First-principles data

According to HSE, AlPu3S6 (Cmc21) has a theoretical smallest direct gap of 2.46 eV. According to r2SCAN+rVV10, C3H9Cl3GaOP (Cc) has a second-order elastic constant C11 of 19.7 GPa, a second-order elastic constant C12 of 4.0 GPa, a second-order elastic constant C13 of 10.8 GPa, a second-order elastic constant C22 of 16.5 GPa, a second-order elastic constant C23 of 6.5 GPa and a second-order elastic constant C33 of 14.6 GPa. According to r²SCAN, CaCu4Al6 (P-6m2) has a volume per atom of 15.5 Å³ per atom. According to r²SCAN, Al3 Pt1 Sc3 Si2 (P-62m) has a theoretical band gap with SOC of 0.00 eV. According to r²SCAN, Ca3Pd2As4 (C2/m) has a mean Bader basin volume V_Bader of Ca of 14.0 Å3, a mean Bader basin volume V_Bader of Pd of 24.1 Å3 and a mean Bader basin volume V_Bader of As of 26.1 Å3. According to r2SCAN+rVV10 shifted to the HSE06 gap, Br3 Eu1 K1 (R-3) has a refractive index extrapolated to infinite wavelength of 1.65, an ε∞ of 2.73, a refractive index at 589 nm of 1.68, a birefringence Δn at long wavelengths of 0.016, a birefringence Δn at 589 nm of 0.021 and an Abbe number Vd of 29. At the r²SCAN level, In5Ga7 (P1) shows a Drude plasma frequency of 5.85 eV, a √⟨v_F²⟩ of 9.19 ×10⁵ m/s, a product of electrical resistivity ρ and carrier mean free path λ of 14.1 ×10⁻¹⁶ Ω m², a lowest free-carrier plasma energy of 5.37 eV, a maximum plasma frequency of 6.35 eV and a ρ0λ along the best axis of 12.5 ×10⁻¹⁶ Ω m². According to HSE, Co1 Nb3 Se6 (P6322) has a theoretical Eg of 0.00 eV. At the r2SCAN+rVV10 level, Li1 Na1 Pb1 Se2 (C2/m) shows a Na-site Vzz of 0.20 ×10²¹ V/m², a ηQ(Na) of 0.56, an absolute value of eQV_zz/h at the sodium nucleus of 0.506 MHz, a position of the highest-frequency peak in the sodium NQR spectrum of 0.266 MHz, a Li-site Vzz of 0.034 ×10²¹ V/m² and a ηQ(Li) of 0.42. According to r²SCAN, Au7 Ba12 Sr1 (R-3) has a Ba 5p orbital occupancy per atom of 6.0, an EF-referenced center of mass of the occupied Ba 5p partial DOS of -14.62 eV, an Au 5d orbital occupancy per atom of 9.8 and an EF-referenced center of mass of the occupied Au 5d partial DOS of -4.86 eV. According to r²SCAN, Au2 La2 Zn15 (R-3m) has a hyperbolic window width of 0.00 eV and a mean ε2 over 800–2500 nm (interband only, no Drude term) of 57. According to r2SCAN+rVV10, C16H6Cu2N16 (P21/c) has a second-order elastic constant C46 of -0.2 GPa. At the r²SCAN level, HfTa8Nb2 (C2/m) shows a compression modulus of 182 GPa. According to r2SCAN+rVV10, BaLa4S6 (Cmcm) has a volume per atom of 27.6 Å³ per atom. At the r²SCAN level, Al3 Mg2 Zn2 (C2/m) shows an optical reflectivity R at 450 nm of 82 %, an optical reflectivity R at 550 nm of 81 %, an optical reflectivity R at 633 nm of 77 % and an optical reflectivity R at 650 nm of 76 %. According to r²SCAN, KYbP2O7·2H2O (P21/c) has a shortest H–O bond length of 0.97 Å, a shortest P–O bond length of 1.51 Å, a shortest Yb–O bond length of 2.21 Å and a shortest K–O bond length of 2.67 Å.